First-principles data

With r2SCAN+rVV10, we obtain for Cl6CsInSr2 (space group R3, #146) a ΔH_f of -2.38 eV/atom. With r2SCAN+U, we obtain for K6Mn7O18Sb3 (space group P-1, #2) an average volume per atom of 13.8 Å^3/atom. Calculations on Ti3AuN (space group Pm-3m) with r2SCAN yield a net magnetization of 0.23 μ_B/atom. Calculations on Br2Ra (space group Fm-3m, #225) with r2SCAN+rVV10 yield a ΔH_f of -2.49 eV/atom. With PBE, we obtain for EuLi2Te2 (space group P-3m1, #164) an average volume per atom of 28.1 Å^3/atom. Calculations on BF4Na (space group Pnma, #62) with r2SCAN yield a ΔH_f of -3.17 eV/atom. In the lab, BF4Na (Cmcm) shows a formation enthalpy of -1844.7 kJ/mol (298 K). With r2SCAN, we obtain for LuCo4B4 (space group P42/nmc) an absolute spin polarisation at the Fermi level of 40 %. With a fit to the RPA's screening (on r2SCAN's bands), we obtain for NaLu2AuO4 (space group R-3m) a screening parameter μ of 1.38 Å⁻¹. Calculations on Cs2LiLaBi2 (space group Ibam) with r2SCAN yield a ΔH_f of -0.77 eV/atom. Calculations on CaCoFe2O6 (space group C2, #5) with r2SCAN (remark: the magnetic order is undecided) yield a net magnetization of 0.00 μ_B/atom. With r2SCAN+rVV10, we obtain for Cl6RaSr2 (space group Immm, #71) a volumetric mass density of 3.75 g/cm3, an energy above the convex hull of competing phases of 27 meV atom⁻¹ and a cohesive energy (E_coh) of 4.41 eV/atom. With r2SCAN, we obtain for beta-Li3N a calculated volume deformation potential a_V of the bandgap of -0.05 eV, a pressure coefficient of the energy gap (dE_g/dp) of 0.7 meV per GPa and a calculated dE_g^dir/d ln V of -0.39 eV.